First-principles data

Crystal & Symmetry & Case & Functional & Result \\
\hline
Bi2NiUO8 & Cmmm & - & r2SCAN+U & calculated electronic band gap 0.0 eV \\
Dy$_2$AuAl$_6$Si$_4$ & R-3m & - & r2SCAN meta-GGA & Dy 5d contribution to N(E$_F$) in states per eV per Dy atom 0.51; Au 5d contribution to N(E$_F$) in states per eV per Au atom 0.023; Al 3p contribution to N(E$_F$) in states per eV per Al atom 0.12; Si 3p contribution to N(E$_F$) in states per eV per Si atom 0.11 \\
Cs3FeS3 & Cmce & - & HSE06 hybrid DFT & calculated lowest direct bandgap 2.82 eV \\
CaAl$_2$SiO$_6$ & Cc & - & r2SCAN meta-GGA & Al 3p orbital occupancy per atom 0.7; VBM-referenced center of mass of the occupied Al 3p partial DOS -3.42 eV; Si 3p orbital occupancy per atom 0.9; VBM-referenced center of mass of the occupied Si 3p partial DOS -5.21 eV; O 2p orbital occupancy per atom 5.2; VBM-referenced center of mass of the occupied O 2p partial DOS -2.57 eV \\
dipotassium triselenide & Cmc2$_1$ & - & r2SCAN+rVV10 & bulk elastic modulus 20 GPa \\
Ba$_3$Au$_3$In & C2/m & - & r2SCAN meta-GGA & closest Au–In contact distance 2.79 angstrom; shortest Au–Au distance 3.00 angstrom; closest Ba–Au contact distance 3.37 angstrom \\
C$_{14}$H$_{18}$N$_4$O$_2$ & P-1 & - & r2SCAN+rVV10 & N 2p orbital occupancy per atom 3.3; VBM-referenced center of mass of the occupied N 2p partial DOS -4.47 eV \\
FeRhPdPt & I-4m2 & - & r2SCAN meta-GGA & ε$_1$ at 633 nm -11; imaginary part of the relative permittivity at 633 nm 36 \\
Ac(CN2)F & Cmcm & - & HSE06 hybrid DFT & calculated lowest direct bandgap 4.39 eV; calculated E$_g$ (with SOC) 4.37 eV; calculated SOC-corrected minimum direct gap 4.37 eV \\
VFe14Si & Cmmm & - & r2SCAN meta-GGA & shortest Fe–Fe distance 2.46 angstrom; closest Fe–Si contact distance 2.48 angstrom; closest V–Fe contact distance 2.48 angstrom \\
NiFeSnO4 & Imma & - & r2SCAN+U shifted to the HSE06 gap & calculated absorption onset relative to the band gap 1.60 eV; threshold energy for direct absorption of 10 per micrometer 4.52 eV; direct optical absorption coefficient α at λ = 589 nm 0.013 per μm; ideal solar cell efficiency η (thickness L = 0.5 μm, direct absorption) 1.9 % \\
TiTaV$_4$ & F-43m & - & r2SCAN meta-GGA & Ti magnetic moment 0.23 Bohr magnetons; V magnetic moment 0.18 Bohr magnetons \\
CaCrF6 & R-3 & - & r2SCAN+U & principal EFG component V$_{zz}$ at the Ca site -0.39 ×10²¹ V/m²; asymmetry parameter of the electric field gradient at Ca 0.00; Ca quadrupolar coupling magnitude 0.381 MHz; highest NQR transition frequency for Ca 0.082 MHz; principal EFG component V$_{zz}$ at the Cr site 10.7 ×10²¹ V/m²; asymmetry parameter of the electric field gradient at Cr 0.00 \\
CaMg$_5$Sn$_2$ & Immm & - & r2SCAN meta-GGA & ρ × λ (worst axis) 40.7 ×10⁻¹⁶ Ω m² \\
Sr$_2$InGe$_2$ & P4/mbm & - & r2SCAN meta-GGA & shortest Ge–Ge distance 2.54 angstrom; closest In–Ge contact distance 3.01 angstrom; closest Sr–Ge contact distance 3.25 angstrom \\
KZnP & P-6m2 & - & r2SCAN+rVV10 shifted to the HSE06 gap & zero-frequency electronic refractive index 2.60; electronic part of the relative permittivity (ε$_{el}$) 6.75; refractive index at a wavelength of 589 nm 2.97; long-wavelength birefringence 0.667; birefringence at 589 nm 1.021; threshold energy for direct absorption of 1 per micrometer 1.79 eV \\
Zn(NH3)2Se4 & P21 & - & r2SCAN+rVV10 & energy separation ΔE to the next valence band 0.00 eV \\
Tl3CrNp2S6 & C2/m & - & r2SCAN meta-GGA & absolute local spin moment on Cr including SOC 3.08 Bohr magnetons; absolute local spin moment on Np including SOC 3.37 Bohr magnetons \\
Cs$_2$CdTe$_2$ & Ibam & - & r2SCAN+rVV10 & distance to the convex hull 0.0 meV/atom; cohesive energy 2.67 eV/atom; calculated density 4.69 g/cc; formation energy per atom including spin-orbit coupling -1.088 eV/atom \\
La3Zn2Si4 & C2/m & - & r2SCAN meta-GGA & bare Drude plasma energy 3.08 eV; minimum unscreened plasma energy over polarizations 2.51 eV; position of the lowest plasmon resonance 13.85 eV; plasmonic figure of merit −ε′/ε″ at 633 nm 0.01; solar energy absorption of an opaque layer 49 %; luminous transmittance T$_{lum}$ for a 10 nm thin film 30 % \\
Rb$_3$HClF & P2$_1$/m & - & r2SCAN+rVV10 & ⟨V$_{Bader}$⟩(Rb) 28.7 Å^3; ⟨V$_{Bader}$⟩(H) 22.6 Å^3; ⟨V$_{Bader}$⟩(Cl) 38.3 Å^3; ⟨V$_{Bader}$⟩(F) 19.4 Å^3 \\
La$_2$Ni$_3$PtSn$_4$ & P-4m2 & - & r2SCAN meta-GGA & Drude plasma frequency 4.32 eV; square root of the mean-square Fermi velocity 4.97 ×10⁵ m/s; electrical resistivity times electron MFP 13.8 ×10⁻¹⁶ Ω m²; lowest plasma frequency ω$_p$ 3.80 eV; largest principal plasma frequency 4.56 eV; product of resistivity and electron mean free path along the most favourable axis 12.3 ×10⁻¹⁶ Ω m² \\
LaPI & C2/m & - & r2SCAN+rVV10 & in-plane conduction-band effective mass 1.1 m0; electron effective mass for density of states calculations 1.8 m0; effective density of states in the conduction band at room temperature 5.8e+19 cm^-3; gap to the next-higher conduction band 0.30 eV; m$_h$ 1.8 m0; in-plane hole mass 1.2 m0 \\
C$_8$H$_6$FNO & P2$_1$ & - & r2SCAN+rVV10 shifted to the HSE06 gap & n (λ = 589 nm, E at 42° to a) 1.56; n$_b$(589 nm) 1.90; refractive index (589 nm, 37° from c) 1.92 \\
ScAlCr$_2$S$_6$ & R3 & - & r2SCAN meta-GGA & bulk-to-shear modulus ratio 1.84; longitudinal sound velocity 7.08 km s⁻¹; transverse sound velocity 3.97 km s⁻¹; average sound speed v$_{avg}$ 4.42 km s⁻¹; Θ$_D$ 501 K; amorphous limit of the lattice thermal conductivity 1.2 W/(m K) \\
Sr$_3$PbTe$_4$ & Pmmm & - & r2SCAN+rVV10 shifted to the HSE06 gap & index of refraction along a at a wavelength of 589 nm 3.01; n$_b$(589 nm) 4.02; RI at 589 nm (along c) 2.96 \\
CsIn$_2$NpI$_6$ & R3 & - & r2SCAN+rVV10 shifted to the HSE06 gap & zero-frequency electronic refractive index 2.05; electronic part of the relative permittivity (ε$_{el}$) 4.19; refractive index at a wavelength of 589 nm 2.15; long-wavelength birefringence 0.006; birefringence at 589 nm 0.008; Abbe number V$_d$ 14 \\
LaGeBi & Cmcm & - & r2SCAN+rVV10 & ρ × λ (worst axis) 86.7 ×10⁻¹⁶ Ω m² \\
La$_2$Ir$_4$ZnGa$_3$ & P-4m2 & 193Ir Mössbauer spectrum & r2SCAN meta-GGA & site-averaged isomer shift δ$_{IS}$ (rel. to Ir metal) 0.54 mm/s \\
In$_7$Bi & I4/mmm & - & r2SCAN meta-GGA & density of states at the Fermi energy including spin-orbit interaction 0.43 per eV per atom \\
Ti$_5$Sn$_3$As & P6$_3$/mcm & - & r2SCAN meta-GGA & Ti 3d contribution to N(E$_F$) in states per eV per Ti atom 0.81; Sn 5s contribution to N(E$_F$) in states per eV per Sn atom 0.004; Sn 5p contribution to N(E$_F$) in states per eV per Sn atom 0.064; As 4s contribution to N(E$_F$) in states per eV per As atom 0.005; As 4p contribution to N(E$_F$) in states per eV per As atom 0.11 \\
C$_{22}$H$_{32}$MnN$_{12}$O$_{10}$ & P-1 & - & r2SCAN+rVV10 shifted to the HSE06 gap & zero-frequency electronic refractive index 1.70; electronic part of the relative permittivity (ε$_{el}$) 2.88; refractive index at a wavelength of 589 nm 1.73; long-wavelength birefringence 0.366; birefringence at 589 nm 0.398; Abbe number V$_d$ 33 \\